| Crystal | Symmetry | System | Functional | Remark | Result | experiment |
|---|---|---|---|---|---|---|
| Ca4AsS2Cl | I4/mmm | - | MACE-MPA-0 (machine-learned potential) | - | Voigt–Reuss–Hill shear modulus 32.88 GPa; VRH-averaged elastic modulus E 81.11 GPa; stiffness matrix element C11 116.4 GPa; stiffness matrix element C12 25.10 GPa; stiffness matrix element C13 20.94 GPa; stiffness matrix element C33 92.91 GPa | - |
| tetragonal TiCuAl2 | #99 | - | DFT-r2SCAN | - | enthalpy of formation -0.21 eV atom⁻¹ | - |
| Ba2Ca2IBr7 | Cm | on the lattice of Sr2Ca2IBr7 | HSE06+D3(BJ) | - | lowest zone-center optical phonon frequency (negative if imaginary) 16.68 cm-1 | - |
| rhombohedral BaSrPdGa | #160 | - | DFT-HSE06 | - | K0 18 GPa | - |
| zinc telluride (ZnTe) | - | +3% shear strain between [001] and [110] | PBEsol+U | doubtful | static relative permittivity 11.3 | unstrained ZnTe (zincblende, F-43m): static permittivity = 9.7 (300 K) |
| monoclinic Bi4Se4IBr3 | #8 | - | r2SCAN+D4 | doubtful: it includes the strain energy of another functional's geometry | E_mix (ref. BiSeI and BiSeBr, both P21/m) 1.371 meV per atom | - |
| MgMnAu3Sn | R3m | - | PBEsol+DMFT | not the ground state | largest paramagnetic-state d-shell local moment at long times 3.783 μB; largest unscreened (instantaneous) d-shell local moment 3.864 μB | - |
| monoclinic Ba2Cu3AgO4 | #12 | +2% uniaxial strain along [010] | DFT-PBEsol | - | average volume per atom 16.7 Å³/atom | - |
| monoclinic CuCdGaTe3 | #8 | - | DFT-PBEsol | - | lowest zone-center optical phonon frequency (negative if imaginary) 38.84 cm-1 | - |
| Cs2NaLiTeSe | I212121 | - | DFT-r2SCAN | - | static relative permittivity 10.4 | - |
| hexagonal YPt2Al3 | #191 | - | LDA (VWN) | - | DOS near EF (about ±0.2 eV) 0.413 states/eV per atom | - |
| TiPtZn | P4/nmm | - | DFT-r2SCAN | - | enthalpy of formation -0.59 eV atom⁻¹ | - |
| cubic MoZn6 | #225 | - | rSCAN | - | computed band gap Eg 0.00 eV | - |
| coloradoite (mercury telluride) | - | +1.5% biaxial strain in the (110) plane, other dimensions held | vdW-DF3-opt2 | - | strain energy per atom 4.114 meV per atom; mean biaxial stress (tension positive) 1.196 GPa | - |
| cubic Sr2ScNbO6 | #225 | on the lattice of Ba2ScNbO6 | rev-vdW-DF2 | - | computed band gap Eg 2.74 eV | - |
| PtS | P42/mmc | -4.5% biaxial strain in the (100) plane, other dimensions held | PBEsol+SOC | - | computed band gap Eg 0.47 eV | PtS (tetragonal, B17, P42/mmc): band gap = 0.64 eV (polycrystal, thermal gap, p-type) |
| TiIn3 | I4/mmm | - | DFT-HSE06 | - | K0 84 GPa | - |
| rhombohedral Pb2MgSnTe4 | #160 | - | DFT-PBEsol | - | average volume per atom 31.0 Å³/atom | - |
| Cu3Au-type Ni3In | - | - | r2SCAN-L | - | total magnetic moment per atom 0.20 μB/atom | - |
| cubic Hf3TiRh4As4 | #215 | - | DFT-PBEsol | without LO-TO splitting | highest Γ-point phonon frequency 259 cm-1 | - |
| trigonal Be3Hg2ZnS6 | #156 | -1.2% biaxial strain in the (0001) plane | DFT-PBEsol | without LO-TO splitting | highest Γ-point phonon frequency 640 cm-1 | - |
| cubic niobium (Nb) | #227 | - | DFT-r2SCAN | doubtful: two programs disagree under PBEsol | e-ph coupling constant 0.444 | Nb (Im-3m): electron–phonon coupling constant = 1.16 (femtosecond pump-probe reflectivity) |
| tetragonal LaMnFeGe2 | #119 | - | DFT-r2SCAN | - | enthalpy of formation -0.51 eV atom⁻¹ | - |
| monoclinic Al2P | #12 | - | DFT-r2SCAN | - | average volume per atom 16.8 Å³/atom | - |
| orthorhombic Rb3CuI2 | #71 | - | LDA+U | - | average volume per atom 42.9 Å³/atom | - |
| rhombohedral Mg3Zn2S3Se2 | #160 | -1.5% uniaxial strain along [1-100] | DFT-HSE06 | - | computed band gap Eg 3.11 eV | - |
| monoclinic ordered Si0.5Ge0.5 | #4 | -3% uniaxial strain along [100] | PET-MAD-S 1.6 (machine-learned potential) | - | average volume per atom 19.1 Å³/atom | - |
| orthorhombic ZnAsTe | #31 | - | DFT-r2SCAN | - | enthalpy of formation -0.06 eV atom⁻¹ | - |
| orthorhombic Ag2PbTe3 | #44 | - | DFT-PBEsol | - | DOS near EF (about ±0.2 eV) 0.406 states/eV per atom; Voigt–Reuss–Hill shear modulus 9.86 GPa; VRH-averaged elastic modulus E 27.48 GPa; Hill-averaged Poisson ratio 0.394; longitudinal wave speed cL in a polycrystal 2.901 km/s; S-wave velocity of the polycrystalline material 1.215 km/s | - |
| monoclinic SrPbSe2 | #12 | on the lattice of SrSnSe2 | r2SCAN0 | - | computed band gap Eg 2.18 eV | - |
| tetragonal Cu2PdZn4 | #139 | - | DFT-HSE06 | - | K0 101 GPa | - |
| cubic BaSrCaSeO6 | #216 | - | DFT (LDA) | - | average volume per atom 12.8 Å³/atom | - |